formula & symmetry & method & E_f [eV per atom] & experiment \\
\hline
2H-PbI2 & P-3m1 & r2SCAN+rVV10 & -0.73 & formation enthalpy -42 kcal/mol (298 K) \\
Tb5GeTe4 & I4/m & r2SCAN+rVV10 & -1.55 & - \\
ZnAl2GeN4 & I-42m & r²SCAN & -0.97 & - \\
α-Mg2V2O7 & - & r2SCAN+U & -2.69 & Mg2V2O7 (phase not stated): formation enthalpy -2842.2 kJ/mol (298 K) \\
TlCl & Pm-3m & PBE0 & -1.05 & formation enthalpy -205.2 kJ/mol (298 K) \\
cubic antiperovskite Ca3PbO & - & r²SCAN & -1.76 & - \\
Ba5Sb2O2 & P4/mmm & r2SCAN+rVV10 & -2.00 & - \\
Rb2AgTaS4 & Fddd & HSEsol & -1.16 & - \\
AgInGeSe4 & I-4 & HSE & -0.46 & - \\
AgCd2AlTe4 & I-4 & r²SCAN & -0.50 & - \\
o-P2O5 & - & r²SCAN & -2.11 & formation enthalpy -3096 kJ/mol for P4O10 (orthorhombic, 298 K) \\
CaGa2S4 & Fddd & r2SCANh & -1.35 & - \\
Tb2SeS2 & Immm & r²SCAN & -2.34 & - \\
NaCuGe & I4/mmm & r²SCAN & -0.13 & - \\
Rh3Al2B2 & Cmmm & r²SCAN & -0.57 & - \\
Ruddlesden-Popper Ba3Zr2S7 & I4/mmm & r²SCAN & -2.19 & - \\
Rb4HfO4 & P-1 & r²SCAN & -2.22 & - \\
Mg3Nb2O8 & C2/m & r2SCAN+rVV10 & -2.84 & - \\
La3BiO7 & Cmcm & r²SCAN & -2.93 & - \\
Ba3IrO5 & Immm & r²SCAN & -2.27 & - \\
La4Sb2Te & I-42d & revTPSS & -1.25 & - \\
Be2SnSiSb4 & I-4 & r²SCAN & 0.01 & - \\
K3Na(SO4)2 & P-3m1 & r2SCAN+rVV10 & -2.08 & - \\
Mo2BeB & Amm2 & r²SCAN & -0.44 & - \\
La2PtO4 & I4/mmm & r2SCAN+rVV10 & -2.82 & - \\
KCu8As4 & I4/m & r²SCAN & -0.14 & - \\
AgMg2AlS4 & Pmn21 & HSE06+D3 & -1.25 & - \\
LaRhSbO6 & P312 & r²SCAN & -2.00 & - \\
Ba8Pt5 & Amm2 & r²SCAN & -0.73 & - \\
RbLiZnS2 & I-4m2 & r2SCAN+rVV10 & -1.33 & - \\
MgZn4Te5 & P3m1 & HSEsol & -0.66 & - \\
Rb2Li2GeO4 & P-1 & r2SCAN+rVV10 & -2.03 & - \\